Computed values

When hexagonal Se2TaTl (P63/mmc) is calculated with DFT-r2SCAN, the magnetic moment is 0.00 Bohr magnetons per atom.

We ran DFT-r2SCAN on rhombohedral NaPSn (R3m) and found that its ε∞ is 8.97, its wavenumber of the lowest optical phonon at the Γ point is 99 1/cm, its highest zone-centre phonon wavenumber with the longitudinal-optical (LO) correction is 323 1/cm and its frequency of Na vibrating in phase with its periodic images is 118 1/cm.

We ran r²SCAN+rVV10 on orthorhombic indium monobromide (InBr) (Cmcm) and found that its dimensionless Fröhlich parameter α (electrons) is 1.64, its Eb of the large electron polaron is 25.8 meV, its Fröhlich hole–LO-phonon coupling constant α is 1.83, its large-polaron binding energy Ep (holes) is 28.9 meV, its mode-averaged longitudinal polar-optical phonon energy is 15 meV and its total (electronic + ionic) dielectric constant used for polaron modeling is 46.3.

When orthorhombic B2CaRh2 (Fddd) is calculated with DFT-r2SCAN, the crystallographic density Dx is 6.19 g/cm³, the E_hull (compound itself excluded from the hull) is -39 meV/atom, the energy of cohesion is 5.77 eV per atom and the total DOS at the Fermi energy is 0.16 per eV per atom.

We ran DFT-r2SCAN on BaZn2P2 (I4/mmm) and found that its E_form is -0.82 eV per atom.

When tetragonal tripotassium orthovanadate (K3VO4) (I-42m) is calculated with r²SCAN, of the electrons alone, at long wavelengths, the refractive index is 1.575 and the Δn is 0.000.

We ran DFT-r2SCAN on hexagonal B7Ru5 (P-6m2) and found that its E_hull (compound itself excluded from the hull) is 16 meV/atom, its energy of cohesion is 6.58 eV per atom and its total DOS at the Fermi energy is 0.22 per eV per atom.

We ran DFT-r2SCAN on orthorhombic Pt3Rb2S4 (Fmmm) and found that its E_form is -0.86 eV per atom.

We ran PBE0 on orthorhombic trilithium niobate (Li3NbO4) (Pmn21) and found that its calculated direct band gap is 8.06 eV and its crystallographic density Dx is 3.29 g/cm³.

When monoclinic H3Na3O2 (Cm) is calculated with G₀W₀@r²SCAN, the minimum direct gap from r²SCAN-based G₀W₀ is 7.66 eV and the lowest direct bandgap relative to the fundamental bandgap (one-shot GW from r2SCAN) is 0.90 eV.

We ran PBEsol, from the optical spectrum on distorted rutile molybdenum(IV) oxide (wavelength: 633, thickness: 10) and found that its intraband plasma frequency is 2.61 eV.

When potarite (HgPd) is calculated with DFT-r2SCAN, the e-ph-limited resistivity at 300 K, minimised over current direction is 2.98 uOhm cm.

When tetragonal calcium lanthanum sulphide (CaLa2S4) (I-42d) is calculated with DFT-HSE06, the calculated Eg is 3.06 eV. Experiment gives CaLa2S4 (Th3P4 type, I-43d) a band gap of 2.7 eV (powder).

We ran r²SCAN+D4 on orthorhombic AuH2Li3O2 (Pmmn) and found that its cell volume per atom is 11.9 Å³ per atom.

We ran DFT-HSE06 on K4Ba2Bi2O (I4/mmm) and found that its calculated direct band gap is 1.28 eV and its calculated electronic band gap Eg with SOC included is 0.75 eV.

When 1T-PtS2 (P-3m1) is calculated with r²SCAN+rVV10, the crystallographic density Dx is 7.68 g/cm³, the E_hull (compound itself excluded from the hull) is -99 meV/atom and the energy of cohesion is 4.54 eV per atom. In the lab, PtS2 (P-3m1) shows a density of 7.66 g/cm³ (hexagonal, powder) and a cohesive energy of 4.25 eV per atom (heats of formation).

When monoclinic RaS2Sn (C2/m) is calculated with r²SCAN+rVV10, the crystallographic density Dx is 5.45 g/cm³ and the energy of cohesion is 4.25 eV per atom.

When rhombohedral B2CaO6Sn (R-3) is calculated with DFT-r2SCAN, the crystallographic density Dx is 4.17 g/cm³, the E_hull (compound itself excluded from the hull) is -16 meV/atom and the energy of cohesion is 6.11 eV per atom. Experimentally, it has a density of 4.2 g/cm³ (nordenskioldine, dolomite type, measured specific gravity).

We ran r²SCAN+rVV10 on orthorhombic CMgSr (Pnma) and found that its cell volume per atom is 19.7 Å³ per atom.

We ran r²SCAN+rVV10 on orthorhombic ClHfInS4 (Pmmn) and found that its separation ΔE between the top valence band and the next lower band at the hole band edge is 0.27 eV, its minimum interband spacing to the next-higher band over near-edge electron states is 0.36 eV, its minimum splitting between the top two valence bands near the VBM is 0.08 eV and its mean in-plane effective mass of electrons me* is 0.43 m₀.

When cubic BrGeI (F-43m) is calculated with r²SCAN+rVV10, the effective mass of electrons is 0.49 m₀.

When NaZnF3 (R3c) is calculated with DFT-r2SCAN, the εs is 7.2.

When tetragonal FeH5K2 (P4/mmm) is calculated with DFT-r2SCAN, the energy of cohesion is 2.37 eV per atom.

We ran DFT-HSE06 on trigonal I6MgPt (P-31m) and found that its calculated Eg is 1.58 eV.

We ran DFT-r2SCAN on trigonal BiPb3ScTh3 (P3m1) and found that its E_form is -0.47 eV per atom.

We ran DFT-r2SCAN on trigonal In2Se2Te (P3m1) and found that its E_form is -0.59 eV per atom.

We ran DFT-r2SCAN on SrLaNi4As2P2 (P4/mmm) and found that its shear modulus of elasticity is 43 GPa and its Young's modulus E is 109 GPa.

When pseudobrookite-type magnesium dititanate is calculated with DFT-HSE06, the calculated direct band gap is 4.54 eV. Experimentally, it has a band gap of 3.6 eV (298 K).

When Li3ClF6 (Cm) is calculated with DFT-HSE06, the calculated Eg is 5.79 eV.

When rhombohedral GeI6K2Mg (R3) is calculated with r²SCAN+rVV10, the crystallographic density Dx is 4.08 g/cm³, the E_hull (compound itself excluded from the hull) is 58 meV/atom and the energy of cohesion is 2.72 eV per atom.

When orthorhombic Ac2Se3SnTe4 (Ama2) (pair: Se Te) is calculated with PET-MAD scaled to r²SCAN+rVV10, in a cluster expansion on structures that the potential relaxed and DFT didn't, the disordering temperature T_dis (DFT-scaled MLIP-CE) is 3050 K, the antisite concentration at 1000 K from a DFT-scaled cluster expansion of a machine-learned potential is 7.3 % and the E_ord (MLIP-CE, scaled to DFT) is 144 meV/atom.

When Zr5Bi3As (P63/mcm) is calculated with DFT-PBEsol, the average linear CTE at 300 K from full quasi-harmonic PBEsol calculations is 12.8 ppm/K and the degree of compensation of positive thermal expansion by NTE modes at T = 300 K, calculated with PBEsol is 0.0 %.